Simulation summary

TaMoGe₂Si₂ (space group Amm2) was studied in HSE06, where its density of states N(E) averaged over approximately EF ± 0.2 eV equals 0.228 states/eV per atom.

Within LDA, Mo₂VRh (space group P4/mmm) (keeping the Ta₂VRh lattice) is found to have a density of states N(E) averaged over approximately EF ± 0.2 eV of 1.167 states/eV per atom and an average electron speed at the Fermi level of 2.808 10⁵ m/s.

Within LDA, Ti3In (space group Pm-3n) is found to have a density of states N(E) averaged over approximately EF ± 0.2 eV of 1.260 states/eV per atom.

Within WC, Ba₂CoAuN (space group P4/mmm) is found to have a density of states N(E) averaged over approximately EF ± 0.2 eV of 0.479 states/eV per atom.

Within r²SCAN+SOC, BaSrF₂ (space group R3̄m) is found to have a density of states N(E) averaged over approximately EF ± 0.2 eV of 0.246 states/eV per atom and an average electron speed at the Fermi level of 2.703 10⁵ m/s.

Within rev-vdW-DF2, CaLiAuAl (space group Cmc2₁) (keeping the CaMgAuAl lattice) is found to have a density of states N(E) averaged over approximately EF ± 0.2 eV of 0.473 states/eV per atom.

LaCu₂P₂ (space group I4/mmm) was studied in WC, where its density of states N(E) averaged over approximately EF ± 0.2 eV equals 0.328 states/eV per atom.

Within PBEsol, GaAl₂Ge (space group R3m) is found to have a density of states N(E) averaged over approximately EF ± 0.2 eV of 0.277 states/eV per atom, an average electron speed at the Fermi level of 10.03 10⁵ m/s, an orientationally averaged unscreened plasma frequency of 6.712 eV, a bare in-plane plasma frequency ωp,ab of 6.776 eV, an ωp ∥ c of 6.582 eV and a (ρλ)_avg over directions of 12.66 10⁻¹⁶ Ω m².